* MgSnO₂ in P4/nmm: DFT-PBE volume 15.7 Å³/atom
* NaLiO8Cl2 in Amm2, -2.4% biaxial strain in the (100) plane: PET-OMat-S (machine-learned potential) volume 13.2 Å³/atom
* GeZr₂TiO₈ in Pmm2, in the unit cell of HfZr₂TiO₈: mBJ (remark: doubtful) hole mass (harmonic mean over directions) 2.232 m_e
* WTiS₃Se in P3m1: DFT-PBEsol calculated band gap 0.00 eV
* Cu3NbTe2S2 in Cmm2: MACE-MPA-0+D3(BJ) (machine-learned potential) formation energy -0.39 eV/atom
* CaCoNiAs₂ in I4̄m2, under biaxial strain of -2% in the (110) plane: DFT-PBEsol magnetic moment 0.15 μB/atom
* SnC in P6₃mc, uniaxial strain ε = -0.8% along [11̄00]: DFT-PBE calculated smallest direct gap 0.691 eV
* SiO₂ in C2/c: DFT-PBE shortest distance from Si to another atom 1.615 Å